Simulation summary

r²SCAN+rVV10 run on CuAlSnS₄(001) surface (#74) finished: E_vac − E_VBM = 5.91 eV
r²SCAN+rVV10 run on Ga4SnAs2Te (I-42m), (103) surface finished: E_vac − E_VBM = 4.79 eV
r²SCAN+rVV10 run on In₂AlN₃(116) surface (#119) finished: E_vac − E_VBM = 5.32 eV
r²SCAN run on monoclinic Sr₂CdWO₆(010) surface finished: E_vac − E_VBM = 6.15 eV